Simulation summary

compound  case  method  remark  result
Co 3-atom cluster supported on TiN(111) with a complete F layer occupying the next layer of N sites  lowest-energy geometry found, no chemical reaction with the support  RPBE  the same calculation in r2SCAN+rVV10 missed its lab check; rests on an intact structure that is metastable against reacting with the surface; a cluster changed between flat and heaped in this method; an idealized termination  energy per atom to break the cluster up completely into isolated adatoms on the surface 0.81 eV; reaction energy for cluster(N) → cluster(N−1) + isolated adatom, all adsorbed 1.41 eV; formation energy per atom relative to the bulk metal 2.78 eV; cluster binding energy per atom with respect to atoms in vacuum (> 0 if bound) 1.57 eV
a 6-atom Cu cluster on Si(100)-(2×1), with one Cl on each dimer atom  lowest form found, unreacted with the surface  GGA-PBEsol  the same calculation in r2SCAN+rVV10 missed its lab check; an atom lies within the surface; a larger cell may hold a lower, longer shape; rests on an intact structure that is metastable against reacting with the surface  energy per atom to break the cluster up completely into isolated adatoms on the surface 0.47 eV; reaction energy for cluster(N) → cluster(N−1) + isolated adatom, all adsorbed 0.32 eV; formation energy per atom relative to the bulk metal 1.11 eV; cluster binding energy per atom with respect to atoms in vacuum (> 0 if bound) 2.97 eV; E_frag (4 + 2 atoms, fragments adsorbed) 0.59 eV; E_frag (3 + 3 atoms, fragments adsorbed) 0.29 eV